First-principles data

DFT-HSE06 run on ScGa3Al3N7 (space group Cm), substitutional P impurity at the N site (P_N) (site 3 of 7), 1 in 21 finished: lattice constant a = 10.65 Å, lattice constant b = 3.212 Å, lattice constant c = 9.641 Å, mean distance from the doped site to its 4 nearest neighbours = 2.222 Å, change in volume per atom = 3.378 %